Calculated properties

Lu on GaAs(001) by r2SCAN with HSE06 band edges (remark: this method failed a lab check: a barrier's change between two contacts on one III–V crystal; this method failed a lab check: a barrier's change between two nitrides or other such compounds on Si or Ge) -> Schottky barrier height for electrons 0.12 eV, Schottky barrier height for holes 1.11 eV
ZrRu2 on AlN(10-10) by r2SCAN with HSE06 band edges (remark: this method failed its lab check) -> Schottky barrier height for electrons 2.56 eV, Schottky barrier height for holes 3.04 eV